Simulation summary

InS₉ in No. 147 / HSEsol / net moment 0.0 μB per atom
CsIn2SbAs in R-3m / r2SCAN+rVV10 / net moment 0.0 μB per atom
In₂Th₃Y in No. 42 / r2SCAN / net moment 0.0 μB per atom
La₂AsBr₂ in No. 166 / vdW-DF3-opt2 / net moment 0.0 μB per atom
BaTiO₇Te₂ in No. 40 / r2SCAN+rVV10 / net moment 0.0 μB per atom
CdSb₂ in No. 14 / r2SCAN+rVV10 / net moment 0.0 μB per atom
MgIn in P4/mmm / r2SCAN / net moment 0.0 μB per atom
GaGe₃PS₆ in No. 160 / HSEsol / net moment 0.0 μB per atom
Li2PdZn in Fm-3m / r2SCAN / net moment 0.0 μB per atom
Ba₂SiAs₄ in No. 122 / r2SCAN / net moment 0.0 μB per atom
Al₂SiS in No. 122 / HSE06 / net moment 0.0 μB per atom
Al6TeO12 in R-3 / r2SCAN / net moment 0.0 μB per atom
Bi₄Se₅S in No. 12 / r2SCAN+rVV10 / net moment 0.0 μB per atom
Al₂BeSe₄ in No. 82 / r2SCAN+rVV10 / net moment 0.0 μB per atom
Al₄CuSc in No. 123 / r2SCAN / net moment 0.0 μB per atom
GaAl2Si2As3 in R3m / r2SCAN+rVV10 / net moment 0.0 μB per atom
TcPaGe in No. 62 / r2SCAN / net moment 0.0 μB per atom
AlIn₃P₄ in No. 121 / r2SCAN / net moment 0.0 μB per atom
Pb₃Sb₄O₉ in No. 160 / HSE06 / net moment 0.0 μB per atom
silicon nitride (Si₃N₄) in No. 143 / r2SCAN / net moment 0.0 μB per atom
GaCdHf₄C₂ in No. 187 / PBEsol / net moment 0.0 μB per atom
Au₂BaSiS₄ in No. 23 / r2SCAN / net moment 0.0 μB per atom
gallium niobate (GaNbO₄) in No. 109 / HSE06 / net moment 0.0 μB per atom
AlGaN₂ in No. 160 / r2SCAN / net moment 0.0 μB per atom
rhodium monotelluride (RhTe) in No. 166 / vdW-DF-cx / net moment 0.0 μB per atom
AlGa₃Sb₄ in No. 215 / r2SCAN+rVV10 / net moment 0.0 μB per atom
AuMgSb in No. 186 / r2SCAN / net moment 0.0 μB per atom
GaInSe₃ in No. 156 / r2SCAN+rVV10 / net moment 0.0 μB per atom
InCdPS in No. 156 / HSE06 / net moment 0.0 μB per atom
La3InPo6 in Cmc21 / r2SCAN / net moment 0.0 μB per atom
KHfTe2 in R-3m / r2SCAN / net moment 0.0 μB per atom
RhSm₂Ca₅ in No. 166 / r2SCAN (remark: 4f moments left out) / net moment 0.0 μB per atom